We ran r2SCAN+rVV10 on the (110) surface of MgYNiCu (F-43m) (4.6 Å film) (remark: doubtful: the k-mesh, or the interpolation on it, may be too coarse) and found that its mean density of states in a window of roughly ±0.2 eV centred on EF is 0.704 states/eV per atom. We ran N12 on the (101) surface plane of YRhPO (P4/nmm, #129) (10.5 Å thick film) and found that its mean density of states in a window of roughly ±0.2 eV centred on EF is 0.153 states/eV per atom. When the (001) surface plane of Ta₃Ga₂N (P4₁32, #213) (7.0 Å thick film) is calculated with r2SCAN, the mean density of states in a window of roughly ±0.2 eV centred on EF is 0.496 states/eV per atom. When a (110) slab of Ta₄VMo (≈9 Å thick, V → Cr substitution at the outermost V sites) is calculated with TM, the mean density of states in a window of roughly ±0.2 eV centred on EF is 0.955 states/eV per atom. When the (100) surface plane of FeHgO (C2/m, #12) (4.3 Å thick film) is calculated with PBEsol (remark: doubtful), the mean density of states in a window of roughly ±0.2 eV centred on EF is 0.626 states/eV per atom. We ran HISS on the (010) surface plane of MgPdF₄ (Cmmm, #65) (10.0 Å thick film) and found that its mean density of states in a window of roughly ±0.2 eV centred on EF is 0.273 states/eV per atom. We ran r2SCAN+D3(BJ) on the (001) surface of NbPt2Pd6 (C2/m) (11.8 Å film) and found that its mean density of states in a window of roughly ±0.2 eV centred on EF is 0.871 states/eV per atom. When the (100) surface plane of YCo₂Ga₂ (I4/mmm, #139) (6.0 Å thick film) is calculated with HSE06, the mean density of states in a window of roughly ±0.2 eV centred on EF is 0.646 states/eV per atom. When a (100) film of YbCuSb2 (about 13 Å thick, with Lu for the outermost Yb) is calculated with HSE06, the mean density of states in a window of roughly ±0.2 eV centred on EF is 0.318 states/eV per atom. When the (010) surface plane of Ti₆VRh₅ (Cmmm, #65) (6.4 Å thick film) is calculated with PBEsol (remark: doubtful), the mean density of states in a window of roughly ±0.2 eV centred on EF is 0.930 states/eV per atom. We ran HSEsol on the (010) surface plane of BaCaZn (C2/m, #12) (4.4 Å thick film) and found that its mean density of states in a window of roughly ±0.2 eV centred on EF is 1.196 states/eV per atom. When the (112̄0) surface plane of RuNi₂Cu (P6̄m2, #187) (3.8 Å thick film) is calculated with HSE06, the mean density of states in a window of roughly ±0.2 eV centred on EF is 0.286 states/eV per atom, the spin polarization around the Fermi energy is 12.07 % and the maximum spin magnetic moment on a single atom is 1.693 Bohr magnetons. We ran PBEsol on the (100) surface plane of La₃Cu (Pnma, #62) (10.5 Å thick film) and found that its mean density of states in a window of roughly ±0.2 eV centred on EF is 1.345 states/eV per atom. When the (0001) surface plane of La2O3-type U₂N₃ (17.0 Å thick film) is calculated with rVV10, the mean density of states in a window of roughly ±0.2 eV centred on EF is 0.975 states/eV per atom, the spin polarization around the Fermi energy is 97.35 % and the maximum spin magnetic moment on a single atom is 1.209 Bohr magnetons. We ran rev-vdW-DF2 on the (111) surface of L12 TiAl3 (Pm-3m) (6.8 Å film) and found that its mean density of states in a window of roughly ±0.2 eV centred on EF is 0.568 states/eV per atom. We ran TM on WRh₃ (Pmmn, #59) and found that its mean density of states in a window of roughly ±0.2 eV centred on EF is 0.828 states/eV per atom. When hR24-WB₃ is calculated with r2SCAN+SOC, the mean density of states in a window of roughly ±0.2 eV centred on EF is 0.088 states/eV per atom. When the (110) surface plane of Sr₂AgGa (P4/mmm, #123) (8.1 Å thick film) is calculated with HSE06 (remark: doubtful), the mean density of states in a window of roughly ±0.2 eV centred on EF is 0.599 states/eV per atom. When the (110) surface plane of Y₅ScAl₄ (P4/mmm, #123) (7.5 Å thick film) is calculated with HSE06, the mean density of states in a window of roughly ±0.2 eV centred on EF is 0.827 states/eV per atom. When ZrV₄Ru₅ (P4/mmm, #123) is calculated with GAM, the mean density of states in a window of roughly ±0.2 eV centred on EF is 1.171 states/eV per atom. When the (100) surface of Ti2Nb3Ru5 (C2/m) (6.5 Å film) is calculated with r2SCAN, the mean density of states in a window of roughly ±0.2 eV centred on EF is 0.926 states/eV per atom. We ran r2SCAN on the (110) surface plane of Hf₃Mn₂Fe (P4/mmm, #123) (8.8 Å thick film) and found that its mean density of states in a window of roughly ±0.2 eV centred on EF is 0.729 states/eV per atom, its spin polarization around the Fermi energy is -61.42 % and its maximum spin magnetic moment on a single atom is 3.232 Bohr magnetons. We ran r2SCAN+rVV10 on Fe₂Ir (C2/m, #12) and found that its mean density of states in a window of roughly ±0.2 eV centred on EF is 0.682 states/eV per atom, its spin polarization around the Fermi energy is -23.75 % and its maximum spin magnetic moment on a single atom is 3.031 Bohr magnetons. We ran r2SCAN on the (100) surface of Sc2Se (Pnma) (7.2 Å film) and found that its mean density of states in a window of roughly ±0.2 eV centred on EF is 0.966 states/eV per atom.